[r2SCAN on HSE06 geometries] zinc-blende GaP [F-43m, no. 216], Te–vacancy complex (TeP–VGa), charge -1, spin 1/2, about Cs symmetry, nucleus: P with 3 Ga at 2.31 to 2.33 Å, 3.73 Å from the atom with the most spin, mean of 2 alike (remark: the isotropic part lacks core polarization): ³¹P isotropic hyperfine interaction a_iso = 77.1 MHz, dipolar ³¹P hyperfine coupling T (A∥ = A_iso + 2T) = 13.3 MHz